Calculated properties

baddeleyite (zirconia), rhenium substitutional on zirconium (Re_Zr) by DD-RSH-CAM → d_NN(Re–O) at q = -3 2.04 Å, rhenium displacement from the lattice site in the -3 charge state 0.69 Å
cubic SrTiO3 (space group Pm-3m), Re on Sr's site by r²SCAN (remark: this charge state isn't settled) → d_NN(Re–O) at q = +2 1.93 Å, rhenium displacement from the lattice site in the +2 charge state 0.98 Å